YAlO₃(001)/TiN(100) interface
functional: r2SCAN+rVV10
remark: an idealized interface; this method failed its lab check
inverse interfacial capacitance density at fixed ionic positions: 0.3 m²/F
added EOT (electronic response only): 0.1 angstrom

trigonal La₂O₃(0001)/Mo(111) interface
functional: r2SCAN+rVV10
remark: an idealized interface; this method failed its lab check
inverse interfacial capacitance density at fixed ionic positions: -1.5 m²/F
added EOT (electronic response only): -0.5 angstrom

BeO(11-20)/TaC(100) interface
functional: r2SCAN+rVV10
remark: an idealized interface; this method failed its lab check
inverse interfacial capacitance density at fixed ionic positions: 1.7 m²/F
added EOT (electronic response only): 0.6 angstrom

P42/mnm MgF2(101) on Fm-3m Pd(111)
functional: r2SCAN+rVV10
remark: an idealized interface; this method failed its lab check
inverse interfacial capacitance density at fixed ionic positions: 1.5 m²/F
added EOT (electronic response only): 0.5 angstrom

orthorhombic SrZrO₃(010)/MoN(10-10) interface
functional: r2SCAN+rVV10
remark: an idealized interface; this method failed its lab check
inverse interfacial capacitance density at fixed ionic positions: -0.5 m²/F
added EOT (electronic response only): -0.2 angstrom

HfO₂(011) (Pbca)/Mo₂N(101) interface, which rearranged
functional: r2SCAN+rVV10
remark: an idealized interface; this method failed its lab check
inverse interfacial capacitance density at fixed ionic positions: -0.3 m²/F
added EOT (electronic response only): -0.1 angstrom

hexagonal BN(0001)/WSi₂(110) interface
functional: r2SCAN+rVV10
remark: an idealized interface; this method failed its lab check
inverse interfacial capacitance density at fixed ionic positions: -1.5 m²/F
added EOT (electronic response only): -0.5 angstrom

C2/m Al2O3(100) on P63/mmc Ru(10-10)
functional: r2SCAN+rVV10
remark: an idealized interface; this method failed its lab check
inverse interfacial capacitance density at fixed ionic positions: -0.1 m²/F
added EOT (electronic response only): -0.1 angstrom